Computed values

crystal, system, functional, remark, "desorption rate constant at 200 °C, log10(k/s⁻¹)", "desorption rate constant at 300 °C, log10(k/s⁻¹)", "desorption rate constant at 400 °C, log10(k/s⁻¹)"
Co(EtCp)2 adsorbed on Al/Co-terminated CoAl(110), -, detailed balance with unit sticking on r²SCAN+rVV10//rev-vdW-DF2, the same calculation in rev-vdW-DF2 missed its lab check on binding energies; the slab's lower magnetic state isn't used, 0.6, 3.9, 6.2
CH3C(CH3)NH/W(110) adsorption system, -, detailed balance with unit sticking on RPBE//rev-vdW-DF2, the same calculation in rev-vdW-DF2 missed its lab check on binding energies, 8.0, 9.8, 11.1
cyclo[C(CHCH3)CHCHCHCH] adsorbed on Ni/Si-terminated NiSi(111), -, detailed balance with unit sticking on r²SCAN+rVV10//rev-vdW-DF2, the same calculation in rev-vdW-DF2 missed its lab check on binding energies, -9.3, -4.4, -1.0
Zn(C2H5)(acac) on Mo(110), acac: acetylacetonate, detailed balance with unit sticking on RPBE//rev-vdW-DF2, "the same calculation in rev-vdW-DF2 missed its lab check on binding energies; some starts fell apart, so it may be short-lived", 6.9, 9.2, 10.7
SiCl2F2 adsorbed on Ru/Si-terminated CsCl-type RuSi(110), -, detailed balance with unit sticking on optB88-vdW//rev-vdW-DF2, the same calculation in rev-vdW-DF2 missed its lab check on binding energies, 12.1, 12.7, 13.1
Si-terminated hexagonal MoSi2(10-11) with adsorbed MoOBr4, -, detailed balance with unit sticking on r²SCAN+rVV10//rev-vdW-DF2, the same calculation in rev-vdW-DF2 missed its lab check on binding energies; the surface itself rearranges, -23.8, -16.5, -11.4
cyclo[CH2CH2CH2CHCH]* on Ir(111), -, detailed balance with unit sticking on optB88-vdW//rev-vdW-DF2, the same calculation in rev-vdW-DF2 missed its lab check on binding energies, 2.3, 5.1, 7.0
CH3CCH* on Si-terminated C54-TiSi2(111), -, detailed balance with unit sticking on r²SCAN+rVV10//rev-vdW-DF2, the same calculation in rev-vdW-DF2 missed its lab check on binding energies, -7.9, -3.5, -0.4
Al(C2H5)2I adsorbed on the Al/Sc termination of Al3Sc(111), -, detailed balance with unit sticking on r²SCAN+rVV10//rev-vdW-DF2, "the same calculation in rev-vdW-DF2 missed its lab check on binding energies; an adsorbate has partly split; some starts fell apart, so it may be short-lived", -3.5, 0.2, 2.8
Co(iPr-dad)2 adsorbed on Co/Si-terminated CoSi(100), "iPr-dad: 1,4-diisopropyl-1,4-diazabutadiene", detailed balance with unit sticking on r²SCAN+rVV10//rev-vdW-DF2, "the same calculation in rev-vdW-DF2 missed its lab check on binding energies; the energy of spin polarization is rev-vdW-DF2's; an adsorbed state has a lower form, perhaps behind a barrier; the slab's lower magnetic state isn't used", 0.5, 4.4, 7.1
SiHF3* on Si-terminated IrSi(011) (setting with b < a < c), -, detailed balance with unit sticking on optB88-vdW//rev-vdW-DF2, the same calculation in rev-vdW-DF2 missed its lab check on binding energies, 12.3, 12.7, 12.9
BH2OC(CH3)(CHC(CH3)(O)) adsorbed on the Ru (10-15) facet, -, detailed balance with unit sticking on RPBE//rev-vdW-DF2, the same calculation in rev-vdW-DF2 missed its lab check on binding energies, 6.7, 8.9, 10.4
SiH2Cl2/Rh(211) adsorption system, -, detailed balance with unit sticking on optB88-vdW//rev-vdW-DF2, the same calculation in rev-vdW-DF2 missed its lab check on binding energies, 6.9, 8.5, 9.5
cyclo[CH2CH2CH2CH2CH2CH2]* on Co(0001), -, detailed balance with unit sticking on r²SCAN+rVV10//rev-vdW-DF2, the same calculation in rev-vdW-DF2 missed its lab check on binding energies, 8.0, 9.2, 10.0
Ta((CH3)3CN)(N(CH3)2)3 adsorbed on N-terminated ε-TaN(10-11), -, detailed balance with unit sticking on rev-vdW-DF2, "this method missed its lab check on binding energies; some starts fell apart, so it may be short-lived", -19.0, -11.8, -6.7
SiFI3 surface species on a Mo3Si(110) slab with silicon termination, -, detailed balance with unit sticking on rev-vdW-DF2, "this method missed its lab check on binding energies; some starts fell apart, so it may be short-lived", -7.1, -2.9, 0.1
WOI2 adsorbed on Si-terminated tetragonal WSi2(112), -, detailed balance with unit sticking on r²SCAN+rVV10//rev-vdW-DF2, "the same calculation in rev-vdW-DF2 missed its lab check on binding energies; the surface itself rearranges; some starts fell apart, so it may be short-lived", -31.6, -22.7, -16.5
Al(CH3CH(CH2)CH3)2I on the Al termination of Al3Ti(110), -, detailed balance with unit sticking on rev-vdW-DF2, "this method missed its lab check on binding energies; some starts fell apart, so it may be short-lived", 3.8, 6.4, 8.2
AlCl3 adsorbed on θ-CuAl2(001) with Al termination, -, detailed balance with unit sticking on RPBE//rev-vdW-DF2, the same calculation in rev-vdW-DF2 missed its lab check on binding energies, 5.0, 6.9, 8.2
atomic I adsorbed on Mo/N-terminated β-Mo2N(001), -, detailed balance with unit sticking on RPBE//rev-vdW-DF2, the same calculation in rev-vdW-DF2 missed its lab check on binding energies, -18.2, -12.6, -8.7
I_ad on Cu(111), -, detailed balance with unit sticking on RPBE//rev-vdW-DF2, the same calculation in rev-vdW-DF2 missed its lab check on binding energies, -9.4, -5.4, -2.5
CH3NH2 adsorbed on Ni-terminated δ-Ni2Si(100) (axes b < a < c), -, detailed balance with unit sticking on r²SCAN+rVV10//rev-vdW-DF2, the same calculation in rev-vdW-DF2 missed its lab check on binding energies, 0.5, 3.2, 5.1
CH3CH2CH3* on Si-terminated PtSi(011) (setting with b < a < c), -, detailed balance with unit sticking on optB88-vdW//rev-vdW-DF2, the same calculation in rev-vdW-DF2 missed its lab check on binding energies, 11.1, 11.7, 12.1
PtF5/Pt(111) adsorption system, -, detailed balance with unit sticking on optB88-vdW//rev-vdW-DF2, the same calculation in rev-vdW-DF2 missed its lab check on binding energies, -20.6, -13.9, -9.3
H2O2 adsorbed on Ni(111), -, detailed balance with unit sticking on optB88-vdW//rev-vdW-DF2, the same calculation in rev-vdW-DF2 missed its lab check on binding energies, 9.4, 10.4, 11.0
SiHBr3 surface species on a NbSi2(10-12) slab with silicon termination, -, detailed balance with unit sticking on r²SCAN+rVV10//rev-vdW-DF2, "the same calculation in rev-vdW-DF2 missed its lab check on binding energies; some starts fell apart, so it may be short-lived", 12.2, 12.9, 13.4
MoOI4 adsorbed on Si-terminated Mo5Si3(110), -, detailed balance with unit sticking on RPBE//rev-vdW-DF2, "the same calculation in rev-vdW-DF2 missed its lab check on binding energies; some starts fell apart, so it may be short-lived", -5.1, -0.9, 2.0
Al(N(CH3)2)2(CH3) adsorbed on Al-terminated Al3Ta(110), -, detailed balance with unit sticking on r²SCAN+rVV10//rev-vdW-DF2, the same calculation in rev-vdW-DF2 missed its lab check on binding energies, -11.5, -5.9, -2.0